DFT results

double perovskite Ca2CoWO6, neutral W vacancy, supercell of 40 atoms
functional: r2SCAN
mean radial displacement of the defect's first coordination shell (positive outward): 0.324 angstrom
largest host-atom relaxation distance: 0.386 angstrom

Sr2CuO2Cl2 (I4/mmm), neutral Sr vacancy, supercell of 35 atoms
functional: r2SCAN
mean radial displacement of the defect's first coordination shell (positive outward): 0.157 angstrom
largest host-atom relaxation distance: 0.166 angstrom